Relaxed structures from a DFT study of cyclo[C(CCH2)CHCHCHCH] adsorbed on Ni-terminated δ-Ni2Si(100) (axes b < a < c) precovered with 15.3 Si per nm²

They can include metastable forms and reference structures, such as a clean host or a free molecule. Learned potentials proposed many of the starting structures, and made any amorphous part.

A slab (C7H6Ni48Si40), relaxed in rev-vdW-DF2 with the first 32 atoms held:
101
Lattice="10.2355 0 0 -0.551 10.2207 0 0 0 27.5" pbc="T T F"
Ni 0.311 1.679 6
Ni 7.85 4.234 6
Ni 5.154 6.789 6
Ni 2.457 9.344 6
Ni 4.737 0.949 6.646
Ni 2.041 3.504 6.646
Ni 9.58 6.059 6.646
Ni 6.883 8.614 6.646
Si 9.008 0.055 6.872
Si 6.311 2.61 6.872
Si 3.615 5.165 6.872
Si 0.918 7.72 6.872
Si 2.542 1.332 7.232
Si -0.155 3.887 7.232
Si 7.384 6.443 7.232
Si 4.687 8.998 7.232
Ni 8.507 2.226 7.459
Ni 5.81 4.782 7.459
Ni 3.114 7.337 7.459
Ni 0.417 9.892 7.459
Ni 6.777 0.401 8.104
Ni 4.081 2.956 8.104
Ni 1.384 5.511 8.104
Ni 8.923 8.067 8.104
Ni 0.762 2.154 8.508
Ni 8.3 4.709 8.508
Ni 5.604 7.264 8.508
Ni 2.907 9.819 8.508
Ni 9.268 0.329 9.154
Ni 6.571 2.884 9.154
Ni 3.874 5.439 9.154
Ni 1.178 7.994 9.154
Si 5.006 1.226 9.341
Si 2.3 3.784 9.272
Si 9.845 6.352 9.335
Si 7.151 8.907 9.327
Si 8.793 2.49 9.667
Si 6.079 5.06 9.74
Si 3.38 7.623 9.682
Si 0.679 10.163 9.701
Ni 2.797 1.602 9.898
Ni 0.109 4.177 9.892
Ni 7.649 6.744 9.916
Ni 4.953 9.282 9.942
Ni 4.503 3.449 10.585
Ni 7.333 0.902 10.702
Ni 1.882 6.048 10.661
Ni 9.405 8.634 10.698
Ni 0.189 1.544 11.09
Ni 7.839 4.058 11.078
Ni 5.044 6.741 11.105
Ni 2.325 9.177 11.15
Ni 1.993 3.483 11.54
Ni 4.633 0.838 11.624
Ni 9.476 5.995 11.594
Ni 6.847 8.659 11.614
Si 6.198 2.495 11.873
Si 3.54 5.09 12.021
Si 0.815 7.612 12.028
Si 2.39 1.291 12.112
Si -0.184 3.776 12.1
Si 7.285 6.484 12.136
Si 4.648 8.889 12.171
Si 8.404 10.209 12.208
Ni 5.825 4.74 12.409
Ni 8.555 2.179 12.806
Ni 0.381 9.906 12.821
Ni 3.218 7.219 12.896
Ni 3.98 2.866 13.046
Ni 1.215 5.442 13.1
Ni 8.835 8.013 13.149
Ni 6.647 0.346 13.248
Si 7.796 4.225 13.513
Si 2.439 9.277 13.559
Si 5.138 6.426 13.915
Si 1.835 3.311 14.042
Si 0.165 1.568 14.072
Si 4.456 0.792 14.192
Si 9.358 5.844 14.192
Si 6.698 8.296 14.245
Si 7.224 2.1 14.638
Si 5.45 4.002 14.639
Si 1.91 7.001 14.751
Si 0.247 8.768 14.93
Si 3.678 2.688 15.492
Si 5.43 9.846 15.522
Si 0.989 4.989 15.572
Si 8.542 7.561 15.597
C -0.035 0.901 15.841
H 2.085 0.435 15.983
C 0.547 10.202 16.179
C 7.802 1.73 16.393
C 9.078 0.939 16.613
C 6.718 0.78 16.97
H 7.852 2.659 16.997
H 0.537 9.833 17.216
H 5.831 1.301 17.365
C 8.804 0.074 17.761
C 6.92 10.191 17.964
H 9.008 9.729 18.304
H 6.441 9.53 18.688

A slab (C7H6Ni48Si40), relaxed in rev-vdW-DF2 with the first 32 atoms held:
101
Lattice="10.2355 0 0 -0.551 10.2207 0 0 0 27.5" pbc="T T F"
Ni 0.311 1.679 6
Ni 7.85 4.234 6
Ni 5.154 6.789 6
Ni 2.457 9.344 6
Ni 4.737 0.949 6.646
Ni 2.041 3.504 6.646
Ni 9.58 6.059 6.646
Ni 6.883 8.614 6.646
Si 9.008 0.055 6.872
Si 6.311 2.61 6.872
Si 3.615 5.165 6.872
Si 0.918 7.72 6.872
Si 2.542 1.332 7.232
Si -0.155 3.887 7.232
Si 7.384 6.443 7.232
Si 4.687 8.998 7.232
Ni 8.507 2.226 7.459
Ni 5.81 4.782 7.459
Ni 3.114 7.337 7.459
Ni 0.417 9.892 7.459
Ni 6.777 0.401 8.104
Ni 4.081 2.956 8.104
Ni 1.384 5.511 8.104
Ni 8.923 8.067 8.104
Ni 0.762 2.154 8.508
Ni 8.3 4.709 8.508
Ni 5.604 7.264 8.508
Ni 2.907 9.819 8.508
Ni 9.268 0.329 9.154
Ni 6.571 2.884 9.154
Ni 3.874 5.439 9.154
Ni 1.178 7.994 9.154
Si 5.006 1.235 9.329
Si 2.3 3.785 9.305
Si 9.843 6.339 9.311
Si 7.152 8.891 9.285
Si 8.784 2.487 9.709
Si 6.061 5.055 9.732
Si 3.362 7.629 9.691
Si 0.686 10.174 9.694
Ni 2.802 1.604 9.911
Ni 0.107 4.166 9.915
Ni 7.648 6.721 9.905
Ni 4.95 9.286 9.891
Ni 7.287 0.882 10.636
Ni 4.524 3.432 10.617
Ni 1.869 6.029 10.665
Ni 9.429 8.627 10.679
Ni 7.833 4.165 11.017
Ni 0.228 1.544 11.15
Ni 5.01 6.722 11.081
Ni 2.315 9.219 11.195
Ni 6.892 8.547 11.54
Ni 4.675 0.884 11.616
Ni 1.978 3.506 11.581
Ni 9.498 6.03 11.554
Si 6.234 2.503 11.941
Si 3.55 5.089 12.017
Si 0.825 7.628 12.023
Si 2.461 1.318 12.127
Si 9.982 3.807 12.142
Si 7.318 6.375 12.149
Si 4.631 8.883 12.076
Si 8.393 10.201 12.099
Ni 5.847 4.693 12.451
Ni 8.399 2.245 12.616
Ni 3.112 7.27 12.794
Ni 0.4 9.953 12.877
Ni 6.67 0.206 13.047
Ni 3.966 2.906 13.123
Ni 1.107 5.449 13.134
Ni 8.923 7.942 13.159
Si 2.512 9.358 13.66
Si 0.145 1.635 13.844
Si 5.012 6.491 13.792
Si 6.595 8.283 13.914
Si 1.822 3.359 14.109
Si 4.646 0.868 14.219
Si 7.561 3.912 14.166
Si 9.206 5.68 14.352
Si 1.887 7.015 14.703
Si 5.288 4.335 14.752
Si 0.258 8.754 14.818
Si 8.347 1.847 15.046
Si 6.716 0.176 15.321
Si 8.236 7.609 15.408
Si 3.724 2.712 15.526
Si 0.958 5.046 15.618
C 7.991 8.985 16.675
C 0.249 9.433 16.665
C 1.595 0.4 17.047
H 2.68 0.457 16.984
H 5.887 8.535 17.029
C 6.585 9.379 16.951
C 9.074 9.787 17.044
H 0.604 8.523 17.187
C 9.652 0.868 17.592
C 0.76 1.355 17.574
H 6.467 10.037 17.826
H 1.069 2.342 17.92
H 8.797 1.411 17.993

A slab (C7H6Ni48Si40), relaxed in rev-vdW-DF2 with the first 32 atoms held:
101
Lattice="10.2355 0 0 -0.551 10.2207 0 0 0 27.5" pbc="T T F"
Ni 0.311 1.679 6
Ni 7.85 4.234 6
Ni 5.154 6.789 6
Ni 2.457 9.344 6
Ni 4.737 0.949 6.646
Ni 2.041 3.504 6.646
Ni 9.58 6.059 6.646
Ni 6.883 8.614 6.646
Si 9.008 0.055 6.872
Si 6.311 2.61 6.872
Si 3.615 5.165 6.872
Si 0.918 7.72 6.872
Si 2.542 1.332 7.232
Si -0.155 3.887 7.232
Si 7.384 6.443 7.232
Si 4.687 8.998 7.232
Ni 8.507 2.226 7.459
Ni 5.81 4.782 7.459
Ni 3.114 7.337 7.459
Ni 0.417 9.892 7.459
Ni 6.777 0.401 8.104
Ni 4.081 2.956 8.104
Ni 1.384 5.511 8.104
Ni 8.923 8.067 8.104
Ni 0.762 2.154 8.508
Ni 8.3 4.709 8.508
Ni 5.604 7.264 8.508
Ni 2.907 9.819 8.508
Ni 9.268 0.329 9.154
Ni 6.571 2.884 9.154
Ni 3.874 5.439 9.154
Ni 1.178 7.994 9.154
Si 5.005 1.236 9.332
Si 2.307 3.789 9.299
Si 9.844 6.345 9.308
Si 7.152 8.892 9.291
Si 8.769 2.48 9.746
Si 6.054 5.072 9.697
Si 3.371 7.612 9.7
Si 0.699 10.162 9.686
Ni 2.809 1.612 9.918
Ni 0.106 4.168 9.883
Ni 7.644 6.721 9.911
Ni 4.939 9.268 9.894
Ni 7.241 0.852 10.614
Ni 4.539 3.501 10.664
Ni 1.895 6.041 10.677
Ni 9.434 8.608 10.68
Ni 7.742 4.189 11.028
Ni 0.239 1.475 11.148
Ni 4.995 6.653 11.162
Ni 2.305 9.157 11.211
Ni 9.489 5.98 11.54
Ni 6.848 8.539 11.535
Ni 4.657 0.852 11.606
Ni 1.95 3.482 11.55
Si 6.2 2.501 11.955
Si 2.397 1.226 12.112
Si 9.984 3.8 12.105
Si 3.517 5.069 12.128
Si 7.267 6.338 12.141
Si 0.795 7.607 12.072
Si 4.654 8.881 12.108
Si 8.384 10.149 12.108
Ni 8.416 2.222 12.433
Ni 5.823 4.649 12.705
Ni 3.157 7.285 12.901
Ni 3.846 2.795 13.05
Ni 0.351 9.876 12.987
Ni 6.741 0.246 13.088
Ni 1.167 5.452 13.094
Ni 8.809 7.885 13.07
Si 2.492 9.379 13.661
Si 0.074 1.596 13.865
Si 5.097 6.588 13.88
Si 1.787 3.343 14.027
Si 4.706 0.83 14.118
Si 6.72 8.359 14.131
Si 7.595 3.913 14.151
Si 9.262 5.658 14.182
Si 8.084 1.649 14.713
Si 1.828 7.005 14.729
Si 0.206 8.756 15.048
Si 5.612 4.684 15.203
Si 4.054 2.914 15.28
Si 6.532 0.027 15.517
Si 8.489 7.487 15.504
Si 0.975 4.984 15.57
H 2.938 9.837 16.597
C 2.517 0.085 16.739
C 0.683 9.583 16.789
C 3.271 2.511 16.939
C 2.288 1.419 16.977
C 0.237 0.392 17.162
C 0.866 1.599 17.248
H 9.413 0.193 17.312
H 0.668 8.666 17.403
H 0.401 2.562 17.459
H 4.25 4.121 17.948
C 3.546 3.287 18.004
H 3.074 3.102 18.973

A slab (C7H6Ni48Si40), relaxed in rev-vdW-DF2 with the first 32 atoms held:
101
Lattice="10.2355 0 0 -0.551 10.2207 0 0 0 27.5" pbc="T T F"
Ni 0.311 1.679 6
Ni 7.85 4.234 6
Ni 5.154 6.789 6
Ni 2.457 9.344 6
Ni 4.737 0.949 6.646
Ni 2.041 3.504 6.646
Ni 9.58 6.059 6.646
Ni 6.883 8.614 6.646
Si 9.008 0.055 6.872
Si 6.311 2.61 6.872
Si 3.615 5.165 6.872
Si 0.918 7.72 6.872
Si 2.542 1.332 7.232
Si -0.155 3.887 7.232
Si 7.384 6.443 7.232
Si 4.687 8.998 7.232
Ni 8.507 2.226 7.459
Ni 5.81 4.782 7.459
Ni 3.114 7.337 7.459
Ni 0.417 9.892 7.459
Ni 6.777 0.401 8.104
Ni 4.081 2.956 8.104
Ni 1.384 5.511 8.104
Ni 8.923 8.067 8.104
Ni 0.762 2.154 8.508
Ni 8.3 4.709 8.508
Ni 5.604 7.264 8.508
Ni 2.907 9.819 8.508
Ni 9.268 0.329 9.154
Ni 6.571 2.884 9.154
Ni 3.874 5.439 9.154
Ni 1.178 7.994 9.154
Si 5.004 1.229 9.322
Si 2.296 3.791 9.301
Si 7.149 8.883 9.286
Si 9.853 6.342 9.382
Si 8.784 2.486 9.721
Si 6.053 5.062 9.734
Si 3.364 7.627 9.689
Si 0.697 10.163 9.695
Ni 2.804 1.608 9.898
Ni 0.111 4.175 9.939
Ni 7.653 6.712 9.922
Ni 4.945 9.273 9.899
Ni 7.256 0.857 10.625
Ni 4.499 3.45 10.612
Ni 9.432 8.571 10.593
Ni 1.869 6.081 10.708
Ni 7.825 4.186 10.987
Ni 0.267 1.543 11.118
Ni 5.01 6.732 11.107
Ni 2.326 9.203 11.186
Ni 6.875 8.565 11.537
Ni 4.699 0.882 11.617
Ni 1.985 3.513 11.567
Ni 9.521 5.963 11.701
Si 6.238 2.529 11.888
Si 8.411 10.195 12.043
Si 2.481 1.327 12.115
Si 3.537 5.102 12.063
Si 7.29 6.389 12.147
Si 0.799 7.65 12.097
Si 4.672 8.913 12.113
Si -0.203 3.782 12.175
Ni 5.819 4.691 12.434
Ni 8.418 2.228 12.49
Ni 3.172 7.314 12.835
Ni 0.41 9.972 12.824
Ni 8.859 8.051 12.99
Ni 6.758 0.208 13.14
Ni 3.941 2.909 13.108
Ni 1.34 5.407 13.221
Si 2.52 9.413 13.622
Si 5.115 6.54 13.805
Si 0.072 1.594 13.87
Si 7.426 3.799 14.139
Si 9.044 5.546 14.081
Si 4.676 0.878 14.177
Si 1.812 3.27 14.207
Si 6.687 8.338 14.219
Si 5.198 4.337 14.729
Si 1.91 7.099 14.733
Si 8.094 1.597 14.78
Si 0.217 8.795 14.776
Si 8.564 7.493 15.338
Si 3.721 2.645 15.543
Si 0.543 4.841 15.47
Si 6.485 0.007 15.558
H 3.252 5.824 16.428
C 2.518 6.639 16.504
C 1.104 6.212 16.646
C 8.907 6.919 17.248
H 2.878 7.446 17.154
H 8.43 5.93 17.3
C 0.166 7.016 17.339
C 0.434 8.213 18.036
C 8.394 8.008 18.079
H 1.422 8.636 18.209
H 7.339 8.187 18.275
C 9.454 8.79 18.49
H 9.378 9.716 19.058

A slab (C7H6Ni48Si40), relaxed in rev-vdW-DF2 with the first 32 atoms held:
101
Lattice="10.2355 0 0 -0.551 10.2207 0 0 0 27.5" pbc="T T F"
Ni 0.311 1.679 6
Ni 7.85 4.234 6
Ni 5.154 6.789 6
Ni 2.457 9.344 6
Ni 4.737 0.949 6.646
Ni 2.041 3.504 6.646
Ni 9.58 6.059 6.646
Ni 6.883 8.614 6.646
Si 9.008 0.055 6.872
Si 6.311 2.61 6.872
Si 3.615 5.165 6.872
Si 0.918 7.72 6.872
Si 2.542 1.332 7.232
Si -0.155 3.887 7.232
Si 7.384 6.443 7.232
Si 4.687 8.998 7.232
Ni 8.507 2.226 7.459
Ni 5.81 4.782 7.459
Ni 3.114 7.337 7.459
Ni 0.417 9.892 7.459
Ni 6.777 0.401 8.104
Ni 4.081 2.956 8.104
Ni 1.384 5.511 8.104
Ni 8.923 8.067 8.104
Ni 0.762 2.154 8.508
Ni 8.3 4.709 8.508
Ni 5.604 7.264 8.508
Ni 2.907 9.819 8.508
Ni 9.268 0.329 9.154
Ni 6.571 2.884 9.154
Ni 3.874 5.439 9.154
Ni 1.178 7.994 9.154
Si 5.019 1.23 9.345
Si 9.839 6.34 9.331
Si 7.149 8.894 9.309
Si 2.3 3.799 9.354
Si 8.784 2.506 9.67
Si 3.363 7.626 9.668
Si 0.695 10.168 9.709
Si 6.056 5.048 9.759
Ni 2.81 1.615 9.873
Ni 0.108 4.175 9.938
Ni 7.639 6.72 9.918
Ni 4.951 9.282 9.918
Ni 4.522 3.391 10.612
Ni 9.429 8.583 10.63
Ni 7.291 0.93 10.652
Ni 1.858 6.051 10.694
Ni 7.837 4.122 11.036
Ni 0.225 1.604 11.085
Ni 5.001 6.774 11.052
Ni 2.379 9.19 11.156
Ni 9.47 6.07 11.599
Ni 6.864 8.541 11.567
Ni 4.775 0.878 11.652
Ni 1.944 3.499 11.672
Si 8.974 0.003 12.015
Si 3.531 5.097 11.979
Si 2.55 1.308 12.063
Si 6.314 2.541 12.069
Si 0.82 7.632 12.065
Si 4.668 8.893 12.128
Si 9.923 3.899 12.166
Si 7.306 6.365 12.178
Ni 5.76 4.736 12.325
Ni 0.464 9.942 12.693
Ni 8.48 2.244 12.814
Ni 3.167 7.246 12.867
Ni 6.855 0.241 13.088
Ni 4.067 2.865 13.111
Ni 8.848 8.17 13.082
Ni 1.079 5.489 13.213
Si 0.386 1.777 13.494
Si 2.477 9.318 13.603
Si 5.084 6.399 13.824
Si 1.996 3.429 14.146
Si 6.621 8.191 14.085
Si 4.514 0.813 14.219
Si 7.741 3.626 14.606
Si 5.436 4.192 14.644
Si 9.336 5.399 14.585
Si 1.832 7.121 14.737
Si 0.163 8.871 14.725
Si 8.221 1.375 14.992
Si 8.497 7.447 15.308
Si 5.793 10.095 15.29
Si 3.817 2.697 15.562
Si 1.169 5.065 15.722
H 1.108 0.848 15.906
C -0.07 10.191 16.13
C 9.253 0.271 16.171
C 7.898 9.601 16.84
H 0.28 9.764 17.086
C 6.42 9.764 17.101
C 8.267 8.176 17.156
H 6.712 0.43 17.702
C 7.023 7.589 17.736
H 9.199 7.993 17.711
C 5.996 8.459 17.689
H 4.976 8.258 18.016
H 6.966 6.562 18.101
